DFT results

| Compound | Space group | Theory | Calculated band gap [eV] |
|---|---|---|---|
| CoRuPt2Ni3 | Imm2 | PBEsol | 0.00 |